Computed values

Within LAK ΔSCF on r2SCAN geometries, an In atom (with a share of the trapped electrons; neighbours O at 2.05, 2.19 and 2.27 Å; nearest metal In at 2.91 Å; 1.8 Å from the defect) at an O vacancy with one H 2.5 Å away (charge -1; as H on metal; the missing O was bonded to 2 In, 1 Ga and 1 Zn; the metals nearest to the vacant site are In at 1.8 Å, In at 1.9 Å, Ga at 2.3 Å, Zn at 2.5 Å and Zn at 3.7 Å) in non-crystalline In–Ga–Zn oxide with [In]:[Ga]:[Zn] = 1:3:2 (remark: not checked against measurements; a learned potential made the glass; metals trap two of the electrons, and in HSE06 such forms are almost never as stable as charge +1; without the cell's charged background, about 0.2 eV higher per unit of positive charge) is found to have an In 3d core-level shift (CLS) from the mean In binding energy in the pristine film of -0.44 eV.